Within optB88-vdW, Ti2PdNiSi4 in #6 (remark: doubtful: it includes the strain energy of another functional's geometry) is found to have an E_f of -0.38 eV atom⁻¹.
Within PBEsol, strontium pyrovanadate in #63 is found to have an E_f of -2.69 eV atom⁻¹.
Within optB88-vdW, Re5Ga in #65 is found to have an E_f of 0.20 eV atom⁻¹.
Ca2MnSbO6 in #12 was studied in LDA (remark: not the ground state; doubtful: it includes the strain energy of another functional's geometry), where its E_f equals -2.39 eV atom⁻¹.
Cu2CdGeSe2Te2 in C2 was studied in r2SCAN, where its E_f equals -0.32 eV atom⁻¹.
Sb2Ga2STe5 in #8 was studied in PBEsol, where its E_f equals -0.09 eV atom⁻¹.
Within LDA, VZrS2Se2 in #164 (remark: doubtful: it includes the strain energy of another functional's geometry) is found to have an E_f of -1.21 eV atom⁻¹.
Within rev-vdW-DF2, TaWS2Se2 in #6 is found to have an E_f of -0.85 eV atom⁻¹.
SnCdGe2As4 in #1 was studied in r2SCAN, where its E_f equals -0.01 eV atom⁻¹.
Within r2SCAN, V6AlSn in #147 is found to have an E_f of -0.15 eV atom⁻¹.
Within r2SCAN, HfSn2SiO8 in Pmmn is found to have an E_f of -2.56 eV atom⁻¹.
In experiments on WB (I41/amd), the formation enthalpy is -63 kJ/mol (α, tetragonal Bg α-MoB-type, 298 K). Within PET-OMat-S (machine-learned potential), MoB-type tungsten monoboride is found to have an E_f of -0.35 eV atom⁻¹.
Within PBEsol, NaCdF3 in R3c is found to have an E_f of -2.37 eV atom⁻¹.
Within r2SCAN, LaPt2As in #122 is found to have an E_f of -0.92 eV atom⁻¹.
Bi2FeAlO6 in #123 was studied in r2SCAN, where its E_f equals -1.74 eV atom⁻¹.
Tl6AlGaPtO8 in #216 was studied in r2SCAN, where its E_f equals -1.29 eV atom⁻¹.
Within PBEsol, MgMoF6 in #163 is found to have an E_f of -2.81 eV atom⁻¹.
Rb2FeSe2O6 in #166 was studied in OFR2 (remark: doubtful: it includes the strain energy of another functional's geometry), where its E_f equals -1.26 eV atom⁻¹.
Within r2SCAN, Cu2Si3 in P-3m1 is found to have an E_f of 0.32 eV atom⁻¹.
Within r2SCAN, Ag2Co5Cu in #65 is found to have an E_f of 0.33 eV atom⁻¹.
PdNiSn in #189 was studied in MACE-MPA-0 (machine-learned potential), where its E_f equals -0.30 eV atom⁻¹.
Ti6C3N2 in #12 was studied in vdW-DF (remark: doubtful: it includes the strain energy of another functional's geometry), where its E_f equals -1.36 eV atom⁻¹.
Aurivillius-phase barium bismuth tantalate in #139 was studied in SevenNet-l3i5 (machine-learned potential), where its E_f equals -2.34 eV atom⁻¹.
Within r2SCAN, MgAgAlTe3 in #8 is found to have an E_f of -0.62 eV atom⁻¹.